Simulation summary

a monoclinic Cd<sub>11</sub>Hg<sub>12</sub>O<sub>24</sub>Sr(010) slab (C2/m, monoclinic) was studied in r²SCAN, where its surface energy σ equals 0.6 J m-2.
Within r2SCAN+rVV10, tetragonal AgSn<sub>3</sub>Sr (I4mm, tetragonal) is found to have a bulk modulus B<sub>0</sub> of 54 GPa.
Within r²SCAN, triclinic Bi<sub>3</sub>Nb<sub>12</sub>O<sub>36</sub>Ru (P1, triclinic) (remark: the magnetic order is undecided) is found to have a maximum on-site magnetic moment of 3.32 μ_B, a saturation magnetization of 0.09 T and an E(lowest non-FM order) − E(FM) of -1 meV per magnetic atom.
tetragonal Nb<sub>4</sub>O<sub>5</sub> (P4<sub>2</sub>/nmc, tetragonal) was studied in r2SCAN+rVV10, where its magnetic moment equals 0.0 μB/atom.
AgAl5Te8 (P-42m) was studied in DD-r2SCANH with spin-orbit coupling, where its computed band-gap energy equals 1.9 eV.
Within PBEsol, BaNb7O9 (P4/mmm) is found to have a magnetic moment of 0.0 μB/atom.
tetragonal AsNa<sub>16</sub>Rb<sub>8</sub>Sb<sub>7</sub>Se<sub>32</sub> (I-42m, tetragonal) was studied in HSEsol, where its computed band-gap energy equals 2.5 eV.
monoclinic O<sub>7</sub>Sc<sub>2</sub>Ti<sub>2</sub> (C2/m, monoclinic) was studied in HSE06 with spin-orbit coupling where it matters, at 300 K, where its HSE06 hole DOS mass equals 4.83 m0.
a hexagonal LuTb(20-21) slab (P-6m2, hexagonal) was studied in r²SCAN, where its surface energy σ equals 1.1 J m-2.
triclinic Ca<sub>3</sub>CuFe<sub>12</sub>O<sub>48</sub>Ti<sub>16</sub> (P1, triclinic) was studied in r2SCAN+U, where its formation enthalpy equals -2.7 eV per atom.
orthorhombic LaN<sub>2</sub>OTa (Fmmm, orthorhombic) was studied in r2SCAN+rVV10, where its volumetric mass density equals 9.27 g/cm3, its ΔE vs. competing phases equals 47 meV per atom and its E<sub>coh</sub> equals 7.27 eV per atom.
tetragonal Al<sub>4</sub>MnNi<sub>15</sub> (P4/mmm, tetragonal) was studied in r²SCAN, where its bulk modulus B<sub>0</sub> equals 198 GPa.